Crystal & Symmetry & Case & Method & Remark & Result \\
\hline
V_Al on ScAl(111) (CsCl prototype, Sc termination) & - & ideal cut, lowest-energy termination & RPBE & not checked against measurements; this ideal face wouldn't be stable in equilibrium & E$_f$,eff (300 °C, stoichiometric bulk reference) 1.03 eV \\
GaN(0001), with three F for every four top Ga atoms & - & reaction Ga(CH3)* + F* + CH4(g) → Ga(CH3)2* + HF(g) at a top Ga atom (originally bonded to 3 N and 3 F), 1.40 nm² cell & HSE06-D3(BJ)//r2SCAN+rVV10 & not checked against measurements; a state may be metastable; the polar slab has an unscreened field & ΔE$_{rxn}$ for the ligand-uptake step 3.20 eV \\
CH3NC(CH2)NCH3 adsorbed on Ru(10-11) & - & - & rev-vdW-DF2 & this method missed its lab check & E$_f$ [CH$_4$(g)/NH$_3$(g)/H$_2$(g) reference] 2.49 eV \\
O vacancy near the interface of m-HfO$_2$(001) on a-SiO$_2$ & - & 3.5 Å into the amorphous SiO2 from interface 2, at a site bonded to 2 Si & TASK & one site in one model; includes a wider rearrangement of the stack; the same calculation in HSE06 missed its lab check & Hubbard U of the defect level, U_eff, with q = +1 as the middle charge state -1.55 eV \\
gas-phase reaction HfI4 + Si(OH)(OSiH3)3 → Hf(OSi(OSiH3)3)I3 + HI & - & second reactant: a molecular model of a lone silanol; surface modeled: silica & ωB97M-V//ωB97X-D3(BJ) & another of the model's groups binds in the highest saddle, which may lie too low & Eckart tunneling correction factor for the highest transition state at 100 °C 1; Eckart tunneling correction factor for the highest transition state at 200 °C 1; Eckart tunneling correction factor for the highest transition state at 300 °C 1; Eckart tunneling correction factor for the highest transition state at 400 °C 1 \\
the gas-phase dissociative electron attachment e⁻ + InH2Me → InH2 + CH3⁻ & - & - & B2GP-PLYP-D3(BJ)//ωB97X-D3(BJ) & not checked against measurements & thermochemical reaction threshold ΔE(0 K) 2.73 eV \\
LuCu2 & Imma & r2SCAN structure, axes a < b < c & r2SCAN with spin–orbit coupling & - & average Fermi velocity 5.93 ×10⁵ m/s \\
first transition state in the aqueous cleavage of the Si-O bond of Si(OH)3-OPO(OH)2 (a cluster model of phosphosilicate glass) by HF & - & 3 further explicit waters, etchant at 1 mol/L, associative path; at this point: Si-F forms and H transfer & ωB97M-V/SMD//B3LYP-D4 & - & Si-O Wiberg bond order (bond to the leaving group) 0.62; intrinsic atomic orbital (IAO) charge on the Si center 1.93 e; net atomic charge of the leaving O from IAO population analysis -0.97 e; Wiberg bond order (WBO) of the forming silicon–fluorine bond 0.24 \\
CaHfO$_3$ with the perovskite structure & - & (111) film at -2% biaxial strain, space group P21/c, pseudocubic axes a ≤ b ≤ c, single domain at 0 K and fixed strain & LDA & not checked against measurements & secant permittivity along the film normal between ±1 MV/cm 29.4; through-thickness polarization induced by a 1 MV/cm field 2.52 μC cm⁻²; stored energy density U (E = 1 MV/cm, out of plane) 1.25 J/cm³ \\
O vacancy that has trapped two H in amorphous In–Ga oxide of composition In:Ga = 1:5 & - & 8 sampled sites that can trap electrons, Fermi level at the conduction band minimum & HSE06 (relaxed in HSE06) & a learned potential made the glass; not checked against measurements & fraction of sites where charge state +2 has the lowest formation energy 62 %; fraction of sites where charge state 0 has the lowest formation energy 38 % \\
IGZO & P2/m & Zn$_{\mathrm{Ga}}$, Ga and Zn ordered in rows, charge 0, spin 1/2, about Cs symmetry, nucleus: Zn with 5 O at 1.96 to 2.17 Å, 2.07 Å from the atom with the most spin, mean of 2 alike & r2SCAN on HSE06 geometries & the isotropic part lacks core polarization & ⁶⁷Zn isotropic hyperfine interaction A$_{iso}$ -14.2 MHz; Zn-67 anisotropic HFCC A$_{dip}$ (A∥ = A$_{iso}$ + 2A_dip) -1.44 MHz \\
GeF(NH$_2$) → Ge(NH$_2$) + F (gas phase) & - & - & B2GP-PLYP-D3(BJ)//ωB97X-D3(BJ) & not checked against measurements & D_0 5.49 eV \\
clean AlN(0001)-2×2 with Al adatoms & - & reaction SiH4(g) → SiH3* + H* (dissociative adsorption; SiH3 goes to the Al adatom and H to the Al rest atom) at an adatom and the nearest rest atom (bare Al and bare Al), 1.00 nm² cell & r2SCAN+rVV10 & other bonds change too & zero-point correction to the activation barrier (from an intermediate) -0.03 eV; ZPE correction to the TS energy (relative to separated reactants) 0.01 eV \\
non-crystalline Ga$_2$O$_3$ & - & O atom (neighbours Ga at 1.84 Å (which has 5 O), Ga at 1.85 Å (3 O), Ga at 1.90 Å (5 O); 2.99 Å from the defect) at interstitial H (charge -1; as H on metal; nearest metals Ga at 1.5 Å, Ga at 2.7 Å, Ga at 2.9 Å, Ga at 3.1 Å and Ga at 3.4 Å) & HSE06 ΔSCF on r2SCAN geometries & not checked against measurements; a learned potential made the glass; usually not the lowest form at this charge; without the cell's charged background, about 0.2 eV higher per unit of positive charge & O 1s core-level shift (CLS) from the mean O binding energy in the pristine film -0.04 eV \\
Si$_{0.5}$Ge$_{0.5}$(100)-(2×1) slab whose dimer atoms each carry one H & - & C atom (in C2H5O; bonded to 3 H and C) of reacted MeCHO (turned into C2H5O (with H from the slab, on Si)), coverage 0.82 per nm² & PBEsol ΔSCF on r2SCAN+rVV10 geometries & one random arrangement of the alloy; other products may be lower & BE(C 1s) relative to E$_{vac}$ of the surface prior to adsorption (single-line experimental calibration) 289.62 eV \\
glassy LaAlO$_3$ & - & reaction La-O + NH3 → La-NH2 + H-O of one molecule with one La-O bond, at one 2.37 Å bond picked for a low product, with the attacked La bonded to 6 O, and the leaving O to 4 La at angles of 96°, 115° and 138° to the bond, at the transition state & r2SCAN+rVV10 & a learned potential made the glass; other bonds change too; the attacked bond doesn't fully break & partial charge of the attacked lanthanum from Bader analysis 2.13 e; atoms-in-molecules (AIM) net charge of the leaving oxygen -1.34 e; Bader charge on the N atom of the molecule -1.52 e; Bader effective charge of the H atom that undergoes transfer 0.47 e \\